Calculated properties

PBE run on ordered Zr0.25Ti0.75Si0.5Ge0.5 in Pm finished: density of states within about 0.2 eV of the Fermi energy = 0.389 states/eV per atom
rev-vdW-DF2 run on Pt3Se4Te2, two-dimensional crystal finished: density of states within about 0.2 eV of the Fermi energy = 0.271 states/eV per atom